Computed values

- MnW2O7 (space group R-3): r2SCAN+U volume 20.1 Å³/atom
- Tl4Cu3F12 (space group P-1): DFT (PBE) volume 17.1 Å³/atom
- MgCl2·H2O (space group Pnma): r2SCAN+rVV10 volume 14.9 Å³/atom
- ZnNi4O8 (space group C2/m): r2SCAN+U volume 10.3 Å³/atom